DFT results

According to r2SCAN, a slab model of the (001) surface of CoNi₂ (about 10 Å thick, with silicon in place of the outermost nickel) has a density of states within about 0.2 eV of the Fermi level of 0.805 states/eV per atom, a spin polarisation near the Fermi level of -65.23 % and a largest spin moment on one atom of 1.968 μB.

At the EV93 level, HfTaCN(11-20) surface in P3m1, No. 156 (9.3 Å thick film) shows a density of states within about 0.2 eV of the Fermi level of 0.465 states/eV per atom.

At the vdW-DF2 level, Ti₂VSi₂Ge in Cmmm, No. 65 shows a density of states within about 0.2 eV of the Fermi level of 0.637 states/eV per atom.

At the v2-sregTM level, IrZn₂Ge(0001) surface in P6₃/mmc, No. 194 (8.2 Å thick film) shows a density of states within about 0.2 eV of the Fermi level of 0.233 states/eV per atom.

According to HSE06, Pt₃Ni₂Al(010) surface in Cmmm, No. 65 (5.8 Å thick film) has a density of states within about 0.2 eV of the Fermi level of 0.226 states/eV per atom and a spin polarisation near the Fermi level of -19.40 %.

According to r2SCAN, LaRh₄Sn₆(001) surface in I-42m, No. 121 (9.6 Å thick film) has a density of states within about 0.2 eV of the Fermi level of 0.492 states/eV per atom.

At the r2SCAN level, the (10-10) surface of Mg3La3IrPd2 in P-62m (19.4 Å film) shows a density of states within about 0.2 eV of the Fermi level of 0.705 states/eV per atom.

At the HISS level, Pd₄Cu₃Ga₂(10-10) surface in P-3m1, No. 164 (14.5 Å thick film) shows a density of states within about 0.2 eV of the Fermi level of 0.207 states/eV per atom.

At the r2SCAN level, BaSc₂S₃(11-20) surface in P-3m1, No. 164 (3.8 Å thick film) shows a density of states within about 0.2 eV of the Fermi level of 0.540 states/eV per atom.

According to HSE06, Cr₂Al(10-10) surface in P-3m1, No. 164 (3.5 Å thick film) has a density of states within about 0.2 eV of the Fermi level of 0.576 states/eV per atom.

At the PBEsol level, a (10-10) film of Ca3MnGa3Ge2 (about 12 Å thick (on the ordered crystal's own axes), with Mg for the outermost Ca) shows a density of states within about 0.2 eV of the Fermi level of 0.497 states/eV per atom, a spin polarisation near the Fermi level of -28.89 % and a largest spin moment on one atom of 3.184 μB.

At the HSE06 level, the (100) surface of HfTiTa2Ge2 in I4mm (7.6 Å film) shows a density of states within about 0.2 eV of the Fermi level of 0.738 states/eV per atom.

According to PBEsol, the (100) surface of HfTi3P2 in I4mm (3.6 Å film) has a density of states within about 0.2 eV of the Fermi level of 1.331 states/eV per atom.

At the HSE06 level, LaRhAsO in P4/nmm shows a density of states within about 0.2 eV of the Fermi level of 0.409 states/eV per atom.

According to SOGGA, Sc₂AgGa(110) surface in P4/mmm, No. 123 (7.0 Å thick film) has a density of states within about 0.2 eV of the Fermi level of 1.085 states/eV per atom.

At the PBEsol level, a slab model of the (110) surface of CuGeP₂ (thickness ≈ 8 Å, indices referred to the ordered cell, Sb substituted for the outermost P) shows a density of states within about 0.2 eV of the Fermi level of 0.268 states/eV per atom.

According to TM, W3RuIr2 in P4/mmm has a density of states within about 0.2 eV of the Fermi level of 0.636 states/eV per atom.

According to HSE06, In₅Sn in R32, No. 155 has a density of states within about 0.2 eV of the Fermi level of 0.441 states/eV per atom.

According to HISS, the (10-10) surface of Pt2ZnGe2 in P-3m1 (11.2 Å film) (remark: doubtful) has a density of states within about 0.2 eV of the Fermi level of 0.296 states/eV per atom.

According to r2SCAN, Mg₂Hf₂Ti(110) surface in I4/mmm, No. 139 (4.2 Å thick film) has a density of states within about 0.2 eV of the Fermi level of 1.129 states/eV per atom.

At the PBEsol level, a slab model of the (100) surface of Ag₃Sn (t_film ≈ 9 Å, surface ∥ parent {11-20}_hex, Cu replacing the outermost Ag) (remark: doubtful) shows a density of states within about 0.2 eV of the Fermi level of 0.456 states/eV per atom.

At the HSE06 level, a slab model of the (111) surface of YbTl₃ (about 8 Å thick, with indium in place of the outermost thallium) (remark: doubtful) shows a density of states within about 0.2 eV of the Fermi level of 0.516 states/eV per atom.

According to AM05, Sc₂InN(001) surface in Cmcm, No. 63 (6.7 Å thick film) has a density of states within about 0.2 eV of the Fermi level of 0.615 states/eV per atom.

According to r2SCAN, La₂NiGa₁₀(101) surface in I4/mmm, No. 139 (4.2 Å thick film) has a density of states within about 0.2 eV of the Fermi level of 0.352 states/eV per atom.